Calculated properties

zinc-blende GaP (F-43m), Cu on Ga's site, charge -1, spin 1/2, about C1 symmetry, nucleus: P with 4 Ga at 2.36 to 2.38 Å, 5.89 Å from the atom with the most spin, mean of 2 alike / PBEsol on HSE06 geometries (remark: the isotropic part lacks core polarization; in a test radical the isotropic part was over 25% off the all-electron value) / isotropic ³¹P hyperfine coupling constant: 20.6 MHz / axial hyperfine parameter b of phosphorus-31 (with A∥ = a + 2b): 11.1 MHz